wurtzite GaN in P63mc, interstitial Rh, charge 0, spin 1/2, about C1 symmetry, nucleus: Ga with 3 N at 1.87 to 2.23 Å and 1 Rh at 2.21 Å, 2.21 Å from the atom with the most spin | r2SCAN on HSE06 geometries | ⁶⁹Ga quadrupole coupling constant 76.4 MHz | Voronoi spin population of the atom 0.006 electrons
amorphous In-Ga-Zn oxide (In:Ga:Zn = 3:1:1), O atom (bonded to 2 In and 1 Ga; 2.84 Å from the defect) at an O vacancy with one H 2.7 Å away (charge -1; as H on metal; the missing O was bonded to 2 In and 1 Ga; the metals nearest to the vacant site are In at 1.5 Å, Ga at 1.7 Å, In at 2.9 Å, Zn at 3.2 Å and In at 3.3 Å) | LAK on r2SCAN geometries (remark: such values missed their lab check; a learned potential made the glass; metals trap two of the electrons, and in HSE06 such forms are almost never as stable as charge +1; includes a lasting rearrangement of the glass) | ¹⁷O QCC (C_Q) 5.62 MHz